{"compound": "monoclinic CuLaSeS", "space_group": "P21/c, no. 14", "method": "r²SCAN", "rms atomic displacement of lanthanum per Cartesian direction at 0 K [angstrom]": 0.037, "rms atomic displacement of copper per Cartesian direction at 0 K [angstrom]": 0.054, "rms atomic displacement of selenium per Cartesian direction at 0 K [angstrom]": 0.043, "rms atomic displacement of sulfur per Cartesian direction at 0 K [angstrom]": 0.050}
{"compound": "cubic TlPd3H", "space_group": "Pm-3m, no. 221", "method": "r²SCAN", "rms atomic displacement of palladium per Cartesian direction at 0 K [angstrom]": 0.039, "rms atomic displacement of thallium per Cartesian direction at 0 K [angstrom]": 0.032, "rms atomic displacement of hydrogen per Cartesian direction at 0 K [angstrom]": 0.202}
{"compound": "cubic Au3Nd3Sb4", "space_group": "I-43d, no. 220", "method": "r²SCAN+rVV10", "rms atomic displacement of neodymium per Cartesian direction at 0 K [angstrom]": 0.036, "rms atomic displacement of gold per Cartesian direction at 0 K [angstrom]": 0.035, "rms atomic displacement of antimony per Cartesian direction at 0 K [angstrom]": 0.036}
{"compound": "tetragonal Mg2GeSe4", "space_group": "I-42m, no. 121", "method": "r²SCAN+rVV10", "rms atomic displacement of magnesium per Cartesian direction at 0 K [angstrom]": 0.062, "rms atomic displacement of germanium per Cartesian direction at 0 K [angstrom]": 0.044, "rms atomic displacement of selenium per Cartesian direction at 0 K [angstrom]": 0.048}
{"compound": "monoclinic Sr5N2Se2", "space_group": "C2/m, no. 12", "method": "r²SCAN+rVV10", "rms atomic displacement of strontium per Cartesian direction at 0 K [angstrom]": 0.044, "rms atomic displacement of nitrogen per Cartesian direction at 0 K [angstrom]": 0.066, "rms atomic displacement of selenium per Cartesian direction at 0 K [angstrom]": 0.045}
{"compound": "HfV2O6", "space_group": "C2/m", "method": "r²SCAN+U", "rms atomic displacement of hafnium per Cartesian direction at 0 K [angstrom]": 0.031, "rms atomic displacement of vanadium per Cartesian direction at 0 K [angstrom]": 0.036, "rms atomic displacement of oxygen per Cartesian direction at 0 K [angstrom]": 0.059}
{"compound": "Li2CN2", "space_group": "I4/mmm", "method": "r²SCAN", "rms atomic displacement of lithium per Cartesian direction at 0 K [angstrom]": 0.084, "rms atomic displacement of carbon per Cartesian direction at 0 K [angstrom]": 0.060, "rms atomic displacement of nitrogen per Cartesian direction at 0 K [angstrom]": 0.066}
{"compound": "Y3O2F5", "space_group": "Pnma", "method": "r²SCAN", "rms atomic displacement of yttrium per Cartesian direction at 0 K [angstrom]": 0.035, "rms atomic displacement of oxygen per Cartesian direction at 0 K [angstrom]": 0.053, "rms atomic displacement of fluorine per Cartesian direction at 0 K [angstrom]": 0.063}
{"compound": "perovskite VHoO3", "method": "r²SCAN+U", "rms atomic displacement of holmium per Cartesian direction at 0 K [angstrom]": 0.031, "rms atomic displacement of vanadium per Cartesian direction at 0 K [angstrom]": 0.035, "rms atomic displacement of oxygen per Cartesian direction at 0 K [angstrom]": 0.054}
{"compound": "trigonal Mg2CaAs2", "space_group": "P-3m1, no. 164", "method": "r²SCAN", "rms atomic displacement of calcium per Cartesian direction at 0 K [angstrom]": 0.054, "rms atomic displacement of magnesium per Cartesian direction at 0 K [angstrom]": 0.057, "rms atomic displacement of arsenic per Cartesian direction at 0 K [angstrom]": 0.042}
{"compound": "MnFe7", "space_group": "I4/mmm", "method": "r²SCAN", "rms atomic displacement of manganese per Cartesian direction at 0 K [angstrom]": 0.043, "rms atomic displacement of iron per Cartesian direction at 0 K [angstrom]": 0.041}
{"compound": "Mg5Pt10Si16", "space_group": "F-43m", "method": "r²SCAN", "rms atomic displacement of magnesium per Cartesian direction at 0 K [angstrom]": 0.060, "rms atomic displacement of platinum per Cartesian direction at 0 K [angstrom]": 0.030, "rms atomic displacement of silicon per Cartesian direction at 0 K [angstrom]": 0.047}
{"compound": "diaspore (aluminum oxyhydroxide)", "space_group": "Pnma, no. 62", "method": "r²SCAN", "rms atomic displacement of aluminum per Cartesian direction at 0 K [angstrom]": 0.042, "rms atomic displacement of oxygen per Cartesian direction at 0 K [angstrom]": 0.049, "rms atomic displacement of hydrogen per Cartesian direction at 0 K [angstrom]": 0.117}
{"compound": "AgFeCr4Se8", "space_group": "F-43m", "method": "r²SCAN", "rms atomic displacement of silver per Cartesian direction at 0 K [angstrom]": 0.044, "rms atomic displacement of iron per Cartesian direction at 0 K [angstrom]": 0.044, "rms atomic displacement of chromium per Cartesian direction at 0 K [angstrom]": 0.043, "rms atomic displacement of selenium per Cartesian direction at 0 K [angstrom]": 0.041}
{"compound": "MgCu4Sn-type Ni4MgY", "method": "r²SCAN", "rms atomic displacement of yttrium per Cartesian direction at 0 K [angstrom]": 0.038, "rms atomic displacement of magnesium per Cartesian direction at 0 K [angstrom]": 0.057, "rms atomic displacement of nickel per Cartesian direction at 0 K [angstrom]": 0.042}
{"compound": "trigonal discandium carbide", "space_group": "P-3m1, no. 164", "method": "r²SCAN", "rms atomic displacement of scandium per Cartesian direction at 0 K [angstrom]": 0.044, "rms atomic displacement of carbon per Cartesian direction at 0 K [angstrom]": 0.059}